crystal; system; method; remark; result
Sb–La pair (neutral atoms, isolated); lowest state found, referenced to the free atoms; scalar-relativistic r2SCAN; not checked against measurements; "interaction energy (0.35 Å apart) 10249.8 eV; interaction energy (0.4 Å apart) 7135.0 eV; interaction energy (0.45 Å apart) 5102.3 eV; interaction energy (0.5 Å apart) 3734.1 eV; interaction energy (0.6 Å apart) 2047.2 eV; interaction energy (0.7 Å apart) 1224.7 eV"
an isolated pair of neutral Ru and Cs atoms; lowest electronic state found, relative to the separate atoms; scalar-relativistic LDA; not checked against measurements; "interaction energy (0.35 Å apart) 8968.4 eV; interaction energy (0.4 Å apart) 6194.9 eV; interaction energy (0.45 Å apart) 4474.7 eV; interaction energy (0.5 Å apart) 3318.8 eV; interaction energy (0.6 Å apart) 1883.3 eV; interaction energy (0.7 Å apart) 1086.6 eV"
Ar–Sr pair (neutral atoms, isolated); lowest state found, referenced to the free atoms; scalar-relativistic PBE0; not checked against measurements; "interaction energy (3.25 Å apart) 0.188 eV; interaction energy (3.5 Å apart) 0.114 eV; interaction energy (3.75 Å apart) 0.065 eV; interaction energy (4 Å apart) 0.033 eV"
Ar–Au pair (neutral atoms, isolated); lowest state found, referenced to the free atoms; scalar-relativistic ωB97M-V; not checked against measurements; "interaction energy (0.3 Å apart) 8229.2 eV; interaction energy (0.35 Å apart) 5538.3 eV; interaction energy (0.4 Å apart) 3838.0 eV; interaction energy (0.45 Å apart) 2717.8 eV; interaction energy (0.5 Å apart) 1971.6 eV; interaction energy (0.6 Å apart) 1109.5 eV"
Cl–Ru pair (neutral atoms, isolated); lowest state found, referenced to the free atoms; scalar-relativistic Hartree-Fock; not checked against measurements; interaction energy (2 Å apart) -1.269 eV
Cr–Tc pair (neutral atoms, isolated); lowest state found, referenced to the free atoms; scalar-relativistic r2SCAN; "not checked against measurements; r2SCAN's free Tc atom has a configuration that isn't the lowest in CCSD(T)"; "interaction energy (0.9 Å apart) 164.7 eV; interaction energy (1 Å apart) 94.97 eV; interaction energy (1.1 Å apart) 54.52 eV; interaction energy (1.2 Å apart) 30.40 eV; interaction energy (1.3 Å apart) 15.75 eV; interaction energy (1.4 Å apart) 7.183 eV"
Cl–Ag pair (neutral atoms, isolated); lowest state found, referenced to the free atoms; scalar-relativistic r2SCAN; not checked against measurements; "interaction energy (0.25 Å apart) 8486.8 eV; interaction energy (0.3 Å apart) 5653.4 eV; interaction energy (0.35 Å apart) 3900.7 eV; interaction energy (0.4 Å apart) 2721.6 eV; interaction energy (0.45 Å apart) 1956.2 eV; interaction energy (0.5 Å apart) 1444.5 eV"
Sc–Zr pair (neutral atoms, isolated); lowest state found, referenced to the free atoms; scalar-relativistic MP2; not checked against measurements; "interaction energy (0.9 Å apart) 193.1 eV; interaction energy (1 Å apart) 122.8 eV; interaction energy (1.1 Å apart) 78.37 eV; interaction energy (1.2 Å apart) 50.03 eV; interaction energy (1.3 Å apart) 31.53 eV; interaction energy (1.4 Å apart) 19.35 eV"
an isolated pair of neutral Ne and Ta atoms; lowest electronic state found, relative to the separate atoms; scalar-relativistic r2SCAN; "not checked against measurements; lacks spin-orbit coupling, which matters here"; "interaction energy (2.4 Å apart) 0.274 eV; interaction energy (2.6 Å apart) 0.160 eV; interaction energy (2.8 Å apart) 0.094 eV; interaction energy (3 Å apart) 0.054 eV"
Sb–I pair (neutral atoms, isolated); lowest state found, referenced to the free atoms; scalar-relativistic LDA; not checked against measurements; "interaction energy (1.4 Å apart) 61.22 eV; interaction energy (1.5 Å apart) 41.43 eV; interaction energy (1.6 Å apart) 27.60 eV; interaction energy (1.8 Å apart) 10.94 eV; interaction energy (2 Å apart) 2.736 eV; interaction energy (2.2 Å apart) -1.101 eV"
Ba–Tl pair (neutral atoms, isolated); lowest state found, referenced to the free atoms; scalar-relativistic CCSD(T); not checked against measurements; "interaction energy (1 Å apart) 384.5 eV; interaction energy (1.1 Å apart) 248.8 eV"
Y–Re pair (neutral atoms, isolated); lowest state found, referenced to the free atoms; scalar-relativistic r2SCAN; "not checked against measurements; lacks spin-orbit coupling, which matters here"; "interaction energy (1.8 Å apart) 1.003 eV; interaction energy (2 Å apart) -1.581 eV; interaction energy (2.2 Å apart) -2.556 eV"
B–Mg pair (neutral atoms, isolated); lowest state found, referenced to the free atoms; scalar-relativistic MP2; not checked against measurements; "interaction energy (0.07 Å apart) 7905.1 eV; interaction energy (0.1 Å apart) 4724.0 eV; interaction energy (0.125 Å apart) 3321.8 eV; interaction energy (0.15 Å apart) 2445.0 eV; interaction energy (0.2 Å apart) 1467.7 eV; interaction energy (0.25 Å apart) 980.9 eV"
an isolated pair of neutral He and As atoms; lowest electronic state found, relative to the separate atoms; scalar-relativistic MP2; not checked against measurements; "interaction energy (0.3 Å apart) 553.8 eV; interaction energy (0.35 Å apart) 384.5 eV; interaction energy (0.4 Å apart) 279.2 eV; interaction energy (0.45 Å apart) 209.3 eV; interaction energy (0.5 Å apart) 159.8 eV; interaction energy (0.6 Å apart) 94.97 eV"
Sc–Ag pair (neutral atoms, isolated); lowest state found, referenced to the free atoms; scalar-relativistic LDA; not checked against measurements; "interaction energy (0.6 Å apart) 969.2 eV; interaction energy (0.7 Å apart) 548.8 eV; interaction energy (0.8 Å apart) 319.5 eV; interaction energy (0.9 Å apart) 194.0 eV; interaction energy (1 Å apart) 121.7 eV; interaction energy (1.1 Å apart) 77.62 eV"
Cu–Y pair (neutral atoms, isolated); lowest state found, referenced to the free atoms; scalar-relativistic ωB97M-V; not checked against measurements; "interaction energy (0.25 Å apart) 11436.9 eV; interaction energy (0.3 Å apart) 7390.1 eV; interaction energy (0.35 Å apart) 4932.9 eV; interaction energy (0.4 Å apart) 3443.6 eV; interaction energy (0.45 Å apart) 2457.2 eV; interaction energy (0.5 Å apart) 1792.3 eV"